compound, case, method, remark, defect charge stable across the Ge bandgap [e]
Si dangling bond (backed by two O and one Ge) near the interface of SiO2 on Ge(001), "1.1 Å deep in a-SiO2, measured from interface 2", HISS, one site in one model; shallow levels aren't counted, 1
Ge dangling bond (backed by two Ge and one O) with P in place of the Ge near the interface of Al2O3 on Ge(001), "0.8 Å below the upper Al2O3/Ge(001) interface (interface 1), in the Ge", HISS, one site in one model; shallow levels aren't counted, 0.00
near-interfacial oxygen vacancy in the HfO2/Ge(001) system, "interface no. 2, lower (001) face of Ge/amorphous HfO2, 5.8 Å from the interface into the HfO2, site coordinated by 4 Hf", HISS, one site in one model; shallow levels aren't counted; includes a wider rearrangement of the stack; a lower structure may be missing, 2
Ge dangling bond (backed by three O) with added H near the interface of nitrided GeO2 on Ge(001), "5.1 Å deep in a-GeO2, measured from interface 1", HSE06, one site in one model; shallow levels aren't counted; a lower structure may be missing, 0.00